crystal  system  theory  remark  result
atomic Co adlayer on Si-terminated CoSi2(111)  cell cross-section 1.12 nm^2  rev-vdW-DF2  not checked against measurements; the surface itself rearranges  average formation energy per adsorbate at a coverage of 23.3 nm⁻², relative to bulk Co 0.27 eV
I/RuSi(110) with mixed Ru/Si termination (CsCl-type)  cell cross-section 0.97 nm^2  optB88-vdW//rev-vdW-DF2  not checked against measurements  mean formation energy per adsorbate at 1.0 per nm², against I2(g) -1.57 eV; mean formation energy per adsorbate at 2.1 per nm², against I2(g) -1.62 eV; mean formation energy per adsorbate at 3.1 per nm², against I2(g) -1.60 eV; mean formation energy per adsorbate at 4.1 per nm², against I2(g) -1.62 eV; mean formation energy per adsorbate at 5.1 per nm², against I2(g) -1.46 eV; mean formation energy per adsorbate at 6.2 per nm², against I2(g) -1.37 eV
an adlayer of Cp on Ru(10-15)  1.35 nm² cell  RPBE//rev-vdW-DF2  not checked against measurements; a forced packing, past saturation  mean reaction energy per adsorbate for forming the adlayer from CH4(g) and H2(g), at 5.2 nm⁻² 7.11 eV
adsorbed CH on the (211) surface of rhodium  cell cross-section 1.07 nm^2  rev-vdW-DF2  -  mean reaction energy per adsorbate for forming the adlayer from CH4(g) and H2(g), at 13.1 nm⁻² 1.18 eV; mean reaction energy per adsorbate for forming the adlayer from CH4(g) and H2(g), at 15.0 nm⁻² 1.38 eV; mean reaction energy per adsorbate for forming the adlayer from CH4(g) and H2(g), at 15.9 nm⁻² 1.47 eV; mean reaction energy per adsorbate for forming the adlayer from CH4(g) and H2(g), at 16.9 nm⁻² 1.57 eV
layer of atomically adsorbed chlorine on the Si termination of ZrSi2(021) (axis convention c < a < b)  cell cross-section 0.92 nm^2  RPBE//rev-vdW-DF2  not checked against measurements; the surface itself rearranges; may be far too high, as forms that rebuild the surface were set aside  mean formation energy per adsorbate at 9.8 per nm², against Cl2(g) -1.60 eV; mean formation energy per adsorbate at 10.9 per nm², against Cl2(g) -1.51 eV
SiCl(ads) layer on MoSi2(110) (tetragonal phase, Mo/Si-term.)  cell cross-section 1.25 nm^2  optB88-vdW//rev-vdW-DF2  not checked against measurements  adlayer formation energy per adsorbate at 0.8 nm⁻², from SiH4(g), HCl(g) and H2(g) -1.51 eV; adlayer formation energy per adsorbate at 3.2 nm⁻², from SiH4(g), HCl(g) and H2(g) -1.50 eV; adlayer formation energy per adsorbate at 5.6 nm⁻², from SiH4(g), HCl(g) and H2(g) -1.52 eV; adlayer formation energy per adsorbate at 7.2 nm⁻², from SiH4(g), HCl(g) and H2(g) -1.48 eV; adlayer formation energy per adsorbate at 8.0 nm⁻², from SiH4(g), HCl(g) and H2(g) -1.44 eV
adlayer of atomic Si on Si/Ti-terminated C54-TiSi2(131) (axes a < b < c)  cell cross-section 1.11 nm^2  rev-vdW-DF2  not checked against measurements; lies above a mixture of thinner and denser layers in rev-vdW-DF2  mean reaction energy per adsorbate for forming the adlayer from SiH4(g) and H2(g), at 3.6 nm⁻² -0.59 eV; mean reaction energy per adsorbate for forming the adlayer from SiH4(g) and H2(g), at 5.4 nm⁻² -0.47 eV
CH adlayer on Si-terminated Mo5Si3(110)  cell cross-section 1.01 nm^2  optB88-vdW//rev-vdW-DF2  not checked against measurements; the surface itself rearranges  mean reaction energy per adsorbate for forming the adlayer from CH4(g) and H2(g), at 13.9 nm⁻² 1.75 eV; mean reaction energy per adsorbate for forming the adlayer from CH4(g) and H2(g), at 14.9 nm⁻² 1.81 eV
adlayer of TiCp on Si-terminated TiSi(210) (axes b < c < a)  cell cross-section 1.95 nm^2  r2SCAN+rVV10//rev-vdW-DF2  not checked against measurements; may include the slab's own magnetism  mean formation energy per adsorbate at 3.1 per nm², against Ti(s), CH4(g) and H2(g) 4.71 eV
an adlayer of CH3C on Si-terminated IrSi(011) (axes b < a < c)  1.57 nm² cell  rev-vdW-DF2  not checked against measurements; the surface itself rearranges  mean reaction energy per adsorbate for forming the adlayer from CH4(g) and H2(g), at 3.8 nm⁻² 2.13 eV; mean reaction energy per adsorbate for forming the adlayer from CH4(g) and H2(g), at 5.1 nm⁻² 2.12 eV; mean reaction energy per adsorbate for forming the adlayer from CH4(g) and H2(g), at 6.4 nm⁻² 2.13 eV; mean reaction energy per adsorbate for forming the adlayer from CH4(g) and H2(g), at 7.6 nm⁻² 2.36 eV; mean reaction energy per adsorbate for forming the adlayer from CH4(g) and H2(g), at 8.9 nm⁻² 2.51 eV; mean reaction energy per adsorbate for forming the adlayer from CH4(g) and H2(g), at 9.5 nm⁻² 2.68 eV
an adlayer of atomic Ti on Al-terminated Al3Ti(110)  1.4 nm² cell  rev-vdW-DF2  not checked against measurements; the surface itself rearranges; the program warned about an electronic state  average formation energy per adsorbate at a coverage of 17.1 nm⁻², relative to bulk Ti 0.26 eV; average formation energy per adsorbate at a coverage of 17.9 nm⁻², relative to bulk Ti 0.26 eV
CH3O adlayer on Si-terminated NiSi2(111)  cell cross-section 1.15 nm^2  optB88-vdW//rev-vdW-DF2  not checked against measurements  adlayer formation energy per adsorbate at 0.9 nm⁻², from CH4(g), H2O(g) and H2(g) -0.26 eV; adlayer formation energy per adsorbate at 2.6 nm⁻², from CH4(g), H2O(g) and H2(g) -0.25 eV; adlayer formation energy per adsorbate at 4.3 nm⁻², from CH4(g), H2O(g) and H2(g) -0.22 eV; adlayer formation energy per adsorbate at 6.1 nm⁻², from CH4(g), H2O(g) and H2(g) -0.17 eV; adlayer formation energy per adsorbate at 6.9 nm⁻², from CH4(g), H2O(g) and H2(g) -0.14 eV; adlayer formation energy per adsorbate at 7.8 nm⁻², from CH4(g), H2O(g) and H2(g) -0.11 eV